First-principles data

- theta-Al2O3, V(Al)-mediated Ca(Al) diffusion, path: the lowest for long-range travel along one line, charge -4: DFT-r2SCAN (remark: depends on the cell's size; a rival form or path lies close; not checked against measurements) migration volume (positive if pressure raises the barrier) 10.6 Å³, slope of the migration barrier with tensile biaxial strain in the (001) plane -439 meV/%, slope of the migration barrier with tensile strain under uniaxial stress along [100] -43 meV/%
- α-cristobalite SiO2(101) slab with single (Q3) silanols at a coverage of 4.9 nm⁻², C atom (in C8H21N2Sn; bonded to 3 H and N; one of 4 alike) of the adsorbed product of the step O-H* + Sn(tBu)(NMe2)3 → O-Sn(tBu)(NMe2)2* + HNMe2, adsorption density 0.61 nm⁻²: r²SCAN ΔSCF on r²SCAN+rVV10 geometries (remark: not checked against measurements; the product may have lower forms) core-level C 1s binding-energy shift (relative to C bonded to 3 H and N in gaseous Sn(tBu)(NMe2)3) 0.52 eV, initial-state part of the C 1s shift (relative to C bonded to 3 H and N in gaseous Sn(tBu)(NMe2)3) 1.13 eV, final-state (screening) part of the C 1s shift (relative to C bonded to 3 H and N in gaseous Sn(tBu)(NMe2)3) -0.61 eV
- bixbyite In2O3, Mo(In)–Ga(In) center, charge +2, spin 1/2, on the In site with 6 O at a mean 2.19 Å and the In site with 6 O at a mean 2.19 Å, about C1 symmetry, nucleus: In with 6 O at 2.11 to 2.30 Å, 3.37 Å from the atom with the most spin: PBEsol on HSE06 geometries quadrupole coupling eQVzz/h of ¹¹⁵In 170 MHz, net spin on the atom (in its Voronoi cell) 0.014 electrons
- reaction Ir(CH2CHCHCH2)Cp(g) + 10 H2O(g) → Ir(s) + CH2CHCHCH2(g) + 5 CO2(g) + 25/2 H2(g): ωB97M(2) with measured sublimation enthalpies (remark: the same calculation in ωB97M-V missed its lab check) reaction enthalpy at 298 K 3.75 eV
- O on N's site near the interface of Si3N4 on the polar faces of Al0.25Ga0.75N, 4.1 Å into the Al0.25Ga0.75N from interface 1, the metal face, (0001), of Al0.25Ga0.75N against Si3N4: TASK (remark: one site in one model; a metastable level in HSE06; the same calculation in HSE06 missed its lab check) transition level above valence band of Al0.25Ga0.75N (+1/0) 3.67 eV, transition level above valence band of Al0.25Ga0.75N (0/-1) 3.56 eV
- amorphous In-Ga mixed oxide with a molar In-to-Ga ratio of 1:1, Ga atom (bonded to 4 O; 3.03 Å from the defect) at an O vacancy (charge +2; the missing O was bonded to 1 In and 3 Ga; nearest metals Ga at 2.2 Å, Ga at 2.3 Å, Ga at 2.3 Å, In at 2.7 Å and Ga at 3.0 Å): DFT-r2SCAN (remark: such values missed their lab check; a learned potential made the glass) quadrupole coupling C_Q of ⁷¹Ga -13.1 MHz, field-gradient asymmetry η 0.29
- a free-standing (101) film of 6 cation layers cut from anatase (I41/amd) TiO2, 2×1 cell, bare, doped with 2 In for Ti and 1 O vacancy per 39 Å² cell, dopants in the second cation layer: one-shot HSE06 on r²SCAN+rVV10 orbitals and geometries (remark: not checked against measurements; one-shot gaps come out too wide in this compound; the k-mesh can miss a band edge) electron affinity (face near the dopants) 3.66 eV, electron affinity (far face) 4.16 eV, calculated band gap (counting any surface states) 4.1 eV
- (010) surface of NiSi (indexed in Pnma with b as the shortest axis), initially clean, following adsorption of 7.1 sulfur atoms per nm², reaction H2S(g) → S(surface) + H2(g), lateral cell area of 1.13 nm²: rev-vdW-DF2//r²SCAN+rVV10 (remark: not checked against measurements; a rebuilt layer, which a real surface needn't reach; the starting surface has a lower form) mean reaction energy (from zero up to this coverage) -1.59 eV